{"compound": "the reaction H2O* + Br* → HBr* + OH* on Mo(110)", "method": "optB88-vdW//rev-vdW-DF2", "remark": "not checked against measurements", "ΔEr (each adsorbed species calculated separately) [eV]": 1.11}
{"compound": "C-type Y2O3", "system": "oxygen divacancy (V_O–V_O), in its lowest form at each charge", "method": "r2SCAN", "remark": "not checked against measurements", "Ω_rel for q = +1 with EF at the valence-band maximum [Å^3]": 1.8, "charge-state +1 relaxation volume, Fermi level pinned to the conduction band edge [Å^3]": 6.1}
{"compound": "glassy Si2N2O", "system": "reaction Si-N + NH3 → Si-NH2 + H-N of one molecule with one Si-N bond, lowest found in a search over such bonds", "method": "rev-vdW-DF2 on r2SCAN+rVV10 geometries", "remark": "the same calculation in r2SCAN+rVV10 missed its lab check on reaction energies; a learned potential made the glass", "energy change on reaction, starting from the free gas and the gas-free glass (negative when favoured) [eV]": -0.82}
{"compound": "reaction Rh(C2H4)2Cp(g) + 5/2 CH3CH(CH3)OH(g) → Rh(s) + 5/2 CH3C(CH3)O(g) + 9/2 C2H4(g)", "method": "r2SCAN+rVV10//rev-vdW-DF2", "remark": "this method missed its lab check, putting depositions too far uphill", "electronic reaction energy ΔEr [eV]": 2.40, "ΔG at 200 °C with each gas at 1 bar [eV]": -0.89, "ΔG at 300 °C with each gas at 1 bar [eV]": -1.50, "ΔG at 400 °C with each gas at 1 bar [eV]": -2.10}